m-HfO2, Zr_Hf–S_O pair, charge -1, spin 1/2, on the O site with 3 Hf at a mean 2.08 Å, about C1 symmetry, nucleus: Hf with 7 O at 2.05 to 2.27 Å, 3.16 Å from the atom with the most spin by PBEsol on HSE06 geometries (remark: hardly checked against measurements for such a metal; the isotropic part lacks core polarization) → ¹⁷⁷Hf isotropic hyperfine parameter a_iso -9.10 MHz, axial part (A∥ − A_iso)/2 of the ¹⁷⁷Hf hyperfine tensor 4.02 MHz